Simulation summary

Q: What does transition-state theory on optB88-vdW//r2SCAN+rVV10 (no better than guessing on published processes) give for the initial uptake of MoOCl4 after the inhibitor acetylacetone (enol) (100 Pa; a full layer wherever it stays) on bare molybdenum(110) versus amorphous SiO2, OH coverage 4.1 nm⁻² (partial pressure of the precursor: 10 Pa) (remark: r2SCAN+rVV10 missed its lab check on sticking probabilities; first steps on ideal surfaces, not a film's selectivity; one patch of a glass that a learned potential made; the limits are for a further step that takes 1 s or no time; the slab has a lower form; this approach missed its lab check on selectivity; uptake on Mo(110) may be too high)?
A: The lower limit of log10 of the uptake rate on Mo(110) over that on SiO2 (400 °C) is -5.4, the lower limit of log10 of the uptake rate on Mo(110) over that on SiO2 (550 °C) is -6.8, the upper limit of log10 of the uptake rate on Mo(110) over that on SiO2 (400 °C) is 1.9 and the upper limit of log10 of the uptake rate on Mo(110) over that on SiO2 (550 °C) is 2.0.